[MACE-MPA-0 (machine-learned potential)] Ni1 Rh3 (space group R-3m, #166): G_VRH = 127.2 GPa, VRH-averaged elastic modulus E = 327.6 GPa, elastic tensor component C11 = 455.9 GPa, elastic tensor component C12 = 177.1 GPa, elastic tensor component C13 = 150.2 GPa, elastic tensor component C33 = 451.4 GPa
[DD-r2SCANH] F4 Xe1 (space group I4/m, #87), at 8 GPa: calculated band gap Eg = 6.53 eV
[optPBE-vdW] CoPt4Ni2Cu (space group P4mm): volume per atom = 13.7 Å3/atom
[r2SCAN] Ag2 Au1 Sb4 (space group C2/m, #12) (remark: without LO-TO splitting): highest phonon wavenumber at q = 0 (without LO–TO splitting) = 141 cm^-1
[LDA] Ir1 Nb2 O8 Ru1 (space group Imm2, #44), ε_biax = +0.5% in the (001) plane: volume per atom = 10.9 Å3/atom
[MACE-MPA-0 (machine-learned potential)] Ag3 Bi1 O4 (space group Amm2, #38): highest Γ-point phonon frequency of the simulation cell = 422.5 cm^-1, ΔE relative to the I-42m configuration = 38.09 meV atom⁻¹
[HSE06] Rb2Sc2Bi2Te (space group I4/mmm): calculated band gap Eg = 0.00 eV
[HSE03] Y5CoHg4 (space group P4/mmm), at 0.5 GPa: net magnetic moment μ = 0.07 μ_B/atom
[PBEsol] antifluorite K2O: VRH Poisson's ratio = 0.301, longitudinal sound speed in the polycrystalline material = 4.512 km s⁻¹, transverse wave speed cT in a polycrystalline solid = 2.407 km s⁻¹, Debye temperature from elastic constants = 289.4 K
[PBEsol] O6 Sc2 Sr1 Zr1 (space group P4/mmm, #123): calculated band gap Eg = 1.39 eV
[PBEsol+D3] Li2TeCl6 (space group P-31c): orientationally averaged effective hole mass (harmonic average) = 3.826 m_e
[PBEsol] Na2 Se4 Sn1 Zn1 (space group I-42m, #121): bulk elastic modulus = 29 GPa
[rev-vdW-DF2] C3H12InN (space group R3m, #160): calculated minimum vertical band gap = 4.976 eV
[PBEsol] Al5 Co2 Ir2 Ni1 (space group P-1, #2): ΔEf = -0.74 eV atom⁻¹
[MACE-MPA-0 (machine-learned potential)] Li2AlGaSSe3 (space group P1): ΔEf = -1.04 eV atom⁻¹
[r2SCAN] Cu1 O3 Sc1 (space group Pbcm, #57), at the lattice parameters of YCuO3: median photon energy hν for optical transitions = 2.893 eV
[vdW-DF-C09] Ag2 Br6 Ti1 (space group R-3, #148) (remark: doubtful): orientationally averaged effective hole mass (harmonic average) = 1.704 m_e
[N12] ordered Cd0.2Hg0.8Se (space group I-4, #82): volume per atom = 29.4 Å3/atom
[r2SCAN+D3(BJ)] Hf1 S5 Te1 Zr2 (space group P1, #1) (remark: doubtful): effective mass of electrons = 0.62 m_e
[r2SCAN] Co1 Cu5 (space group P2/m, #10), at the lattice parameters of AlCu5: net magnetic moment μ = 0.31 μ_B/atom
[r2SCAN] Ca1 O3 Sn1 (space group P4/mbm, #127): orientationally averaged effective hole mass (harmonic average) = 1.028 m_e, median photon energy hν for optical transitions = 9.195 eV
[HSE06+D3(BJ)] Hf1 Se6 Sn2 (space group C2/m, #12): calculated minimum vertical band gap = 1.117 eV
[PBEsol] ordered Cs0.5Rb0.5H (space group P4/mmm, #123), ε_biax = +1.2% in the (110) plane: volume per atom = 24.4 Å3/atom
[MACE-MPA-0 (machine-learned potential)] Ag2Cr2SnS6 (space group C2/m), C2/m order with 33% unlike pairs (remark: doubtful: the cells may differ in a second way, such as a distortion that only some of them made, so their differences needn't come from the stated change): ΔEf = -0.45 eV atom⁻¹